First-principles data

Calculations on TiRuP (space group P-62m) with rMS-RPBEl yield a density of states within about 0.2 eV of the Fermi level of 0.701 states/eV per atom.
With r2SCAN+SOC, we obtain for Al1 C1 Zr2(11-20) surface (space group #166) (8.2 Å film) a density of states within about 0.2 eV of the Fermi level of 0.675 states/eV per atom.
With HISS, we obtain for a (110) thin film of Al1 Nb1 Rh2 (about 8 Å thick) a density of states within about 0.2 eV of the Fermi level of 0.632 states/eV per atom.
Calculations on Au1 Pd2 Zr2(001) surface (space group #63) (7.3 Å film) with r2SCAN meta-GGA yield a density of states within about 0.2 eV of the Fermi level of 0.699 states/eV per atom.
With rev-vdW-DF2, we obtain for Ni2 Si1(010) surface (space group #59) (5.6 Å film) a density of states within about 0.2 eV of the Fermi level of 0.681 states/eV per atom.
With r2SCAN meta-GGA, we obtain for the (0001) surface of Ti6Sn2O (space group P-3m1) (4.7 Å film) a density of states within about 0.2 eV of the Fermi level of 1.124 states/eV per atom.
With r2SCAN meta-GGA, we obtain for Ti2ZnAl3 (space group Cmmm) a density of states within about 0.2 eV of the Fermi level of 0.456 states/eV per atom.
With r2SCAN+rVV10, we obtain for Al4 Nb1 Ni2 Ru3(010) surface (space group #38) (4.2 Å film) (remark: doubtful) a density of states within about 0.2 eV of the Fermi level of 0.673 states/eV per atom.